wurtzite GaN with B on 20.8% of the cation sites, stress-free, one quasi-random Ga38B10N48 cell, lowest unconstrained path found for polarization reversal in 48 formula units / r²SCAN+rVV10 (remark: not checked against measurements) / switching barrier: 116.2 meV per formula unit
clean, distorted cubic TaN(100) surface, F atom (bonded to Mo; 2.1 Å above the adsorbate-free surface's top heavy atom) of intact adsorbed MoF6, θ = 0.65 nm⁻² / r²SCAN ΔSCF on r²SCAN+rVV10 geometries (remark: not checked against measurements; the thin slab distorts; the surface is metastable, as it has a lower form; the slab is probably too thin, so it may be 0.4 eV off; at best metastable, as a reacted form is lower) / core-level F 1s binding-energy shift (relative to F bonded to Mo in gaseous MoF6, after adding the adsorbate-free surface's work function): -6.47 eV / initial-state part of the F 1s shift (relative to F bonded to Mo in gaseous MoF6, after adding the adsorbate-free surface's work function): -4.04 eV / final-state (screening) part of the F 1s shift (relative to F bonded to Mo in gaseous MoF6, after adding the adsorbate-free surface's work function): -2.43 eV
gaseous SiH(OEt)2⁻, singlet, anion of: diethoxohydridosilicon / ωB97X-D3(BJ) / Si-H distance (center to ligand): 1.559 Å / shortest Si-O distance (center to ligand): 1.742 Å / longest Si-O distance (center to ligand): 1.753 Å / smallest H-Si-O angle: 93 degrees / largest H-Si-O angle: 97 degrees / O-Si-O angle: 101 degrees
the gas-phase dissociative electron attachment e⁻ + Zr(NMe2)2(OH) → Zr(NMe2)2 + OH⁻ / PBE0-D3(BJ)//ωB97X-D3(BJ) (remark: not checked against measurements; a ground state's spin is unsure) / thermochemical threshold energy at 0 K: 3.92 eV